LAK on r2SCAN geometries predicts that a Zn atom (bonded to 5 O; to 4 O without the defect; 3.69 Å from the defect) at an O vacancy (charge 0; the missing O was bonded to 1 In and 3 Zn; nearest metals Zn at 1.5 Å, Zn at 1.5 Å, In at 2.1 Å, Zn at 2.5 Å and Zn at 3.0 Å) in a-InZnO (In:Zn = 1:3) (remark: such values missed their lab check; a learned potential made the glass; it may ionize in a larger cell) has a ⁶⁷Zn C_Q of -17.7 MHz. HSE06 on r2SCAN geometries gives a Zn atom (bonded to 4 O; 3.89 Å from the defect) (the higher in coupling of 2 such) at an O vacancy with one H 4.2 Å away (charge -1; as H on metal; the missing O was bonded to 1 In and 3 Zn; the metals nearest to the vacant site are Ga at 1.5 Å, In at 1.8 Å, Zn at 2.5 Å, Zn at 2.6 Å and Zn at 3.3 Å) in amorphous 1:1:4 indium-gallium-zinc oxide (remark: such values missed their lab check; a learned potential made the glass; metals trap two of the electrons, and in HSE06 such forms are almost never as stable as charge +1) a ⁶⁷Zn C_Q of -22.2 MHz. DFT-r2SCAN gives a Zn atom (bonded to 4 O; 3.64 Å from the defect) at an O vacancy (charge 0; the missing O was bonded to 1 Ga and 2 Zn; nearest metals Zn at 1.3 Å, Ga at 1.6 Å, Zn at 2.2 Å, Zn at 3.4 Å and Ga at 3.4 Å) in a-GaZnO (Ga:Zn = 1:2) (remark: such values missed their lab check; a learned potential made the glass; the sign means little, as η is near 1) a ⁶⁷Zn C_Q of 17.9 MHz and a quadrupolar asymmetry of 0.94. DFT-r2SCAN predicts that a Zn atom (bonded to 4 O at 1.93 to 2.02 Å) in amorphous 1:3:6 indium-gallium-zinc oxide (defect-free, quenched sample 6) (remark: such values missed their lab check; a learned potential made the glass; the sign means little, as η is near 1) has a ⁶⁷Zn C_Q of 15.4 MHz and a quadrupolar asymmetry of 0.93. HSE06 on r2SCAN geometries predicts that a Zn atom (bonded to 4 O; 3.33 Å from the defect) at an O vacancy (charge +2; the missing O was bonded to 4 Zn; nearest metals Zn at 2.3 Å, Zn at 2.4 Å, Zn at 2.6 Å, Zn at 3.3 Å and Zn at 3.4 Å) in a-GaZnO (Ga:Zn = 1:5) (remark: such values missed their lab check; a learned potential made the glass; the sign means little, as η is near 1) has a ⁶⁷Zn C_Q of -18.5 MHz. HSE06 on r2SCAN geometries predicts that a Zn atom (bonded to 5 O; to 4 O without the defect; 2.55 Å from the defect) at interstitial H (charge +1; as a hydroxyl; nearest metals Ga at 2.4 Å, Zn at 2.5 Å, Zn at 2.5 Å, Ga at 2.6 Å and Ga at 2.8 Å) in a-GaZnO (Ga:Zn = 5:1) (remark: such values missed their lab check; a learned potential made the glass) has a ⁶⁷Zn C_Q of -26.4 MHz. HSE06 on r2SCAN geometries gives a Zn atom (bonded to 4 O at 1.90 to 2.10 Å) in a-InZnO (In:Zn = 1:5) (defect-free, quenched sample 3) (remark: such values missed their lab check; a learned potential made the glass) a ⁶⁷Zn C_Q of 20.6 MHz. LAK on r2SCAN geometries gives a Zn atom (bonded to 5 O; to 4 O without the defect; 2.43 Å from the defect) at interstitial H (charge -1; as a hydroxyl; nearest metals Zn at 2.4 Å, Zn at 2.5 Å, Zn at 2.8 Å, Zn at 2.8 Å and Zn at 2.8 Å) in a-InZnO (In:Zn = 1:1) (remark: such values missed their lab check; a learned potential made the glass; it may ionize in a larger cell; metals trap two of the electrons, and in HSE06 such forms are almost never as stable as charge +1) a ⁶⁷Zn C_Q of -5.6 MHz.